crystal  case  functional  remark  core-level O 1s binding energy (from the vacuum level of the adsorbate-free surface, calibrated to one measured line) [eV]  core-level O 1s binding-energy shift (relative to the substrate's own line) [eV]
low-cristobalite SiO₂ (101) facet carrying trimethylsilyloxy groups at 2.4/nm² and OH at 2.4/nm²  O atom (in a molecule with no bond to the surface; bonded to H and C; accepting an H bond from O, donating an H bond to O) of intact adsorbed EtOH, θ = 0.61 nm⁻²  PBEsol ΔSCF on r²SCAN+rVV10 geometries  its lab check passed, but had no case like this; one of several forms of this termination  537.57  0.34